Calculated properties

ZnInGaO₄ in R3m, Zn-site Au, ordered host, defect charge +1, defect density 1E20/cm³, carrier scattering of phonons omitted, direction-averaged by HSE06 (partly with r2SCAN force constants) + T-matrix and Boltzmann transport (remark: the same calculation in r2SCAN missed its lab check on dopants that give free carriers; the defect's scattering is probably a little low; the real, disordered material conducts heat much less well; probably a little high, from the phonon mesh) → κ_L reduction at 300 K 33 %, 1/κ_defective − 1/κ_pristine at 300 K 19 m K/kW
monoclinic HfO₂(1̄11) with hydroxyl coverages of 2.3 OH/nm² (terminal) and 2.3 OH/nm² (bridging), reaction O-H* + MoOCl4 → O-MoOCl3* + HCl (first ligand exchange), 1.31 nm² supercell by ωB97M-V//r2SCAN+rVV10 (remark: not checked against measurements) → E_rxn (separated products vs. separated reactants) -1.92 eV, energy of the separated products relative to the separated reactants, at the best site found -2.09 eV, energy of reaction from isolated reactants to adsorbed products, before any product desorbs -2.34 eV, desorption energy of the gas-phase product 0.43 eV
densified vitreous SiO₂, one triplet O2 molecule, at the bottleneck of one simulation cell, in a ring of 9 Si and 9 O, centered 2.08 Å from the nearest atom of the unperturbed glass, shortest O–O contact 2.34 Å by r2SCAN+rVV10 (remark: not checked against measurements; the glass is a bond-switching model; the search can miss sites where the gas takes an electron or reacts; a lower path may be missing) → E_a for permeation (highest transition state on the easiest route through the glass vs. the free gas) 1.50 eV, diffusion activation energy E_D (maximum along the most favourable pathway through the glass, measured from the most stable site) 1.62 eV, permeation-barrier zero-point correction ΔE_ZPE 0.06 eV
adsorbate-free Ru(0001), band of the rock of CH3 bonded to N (mixed with the antisymmetric N-C stretch of CH3 bonded to N; the 2nd highest in wavenumber of 4 such; 13 modes per cell) at the reacting site after the step Hf(NMe2)4 → Hf(NMe2)3* + NMe2*, 1.0 nm² surface cell by r2SCAN+rVV10 (remark: the product may have lower forms) → share of the assigned vibration in the band 74 %
bare Mo(110) substrate, ordered monolayer of the thiol C2H6S (R-SH → RS* + ½ H2, R = ethyl) by rev-vdW-DF2 (remark: this kind of calculation missed its lab check) → surface coverage that minimizes the energy per molecule (out of 3.58, 4.09 and 4.77) 3.58 molecules/nm²
RuAl in Pm3̄m, antiphase boundary with (110) as its boundary plane, R = 1/2[11̄1], after in-plane sliding away from the ideal structure by RPBE on r2SCAN geometries (remark: the same calculation in r2SCAN missed its lab check) → planar fault energy 557 mJ/m²
gaseous Ni(tmeda)Cl2, tmeda: tetramethylethylenediamine by ωB97M-V//PBE0-D3(BJ) → ground-state spin multiplicity 3
Si in Fd-3m, interstitial Cu at the 30° Shockley partial, Burgers vector 1/6⟨112⟩, line along ⟨110⟩, glide plane (111), core structure: glide set, with its core atoms paired along the line, one defect per 15.4 Å of line by HSE06 on r2SCAN geometries (remark: the same calculation in r2SCAN missed its lab check) → defect–dislocation binding energy for q = +1, positive for attraction 0.32 eV, defect–dislocation binding energy for q = 0, positive for attraction 0.38 eV, defect–dislocation binding energy for q = -1, positive for attraction 0.70 eV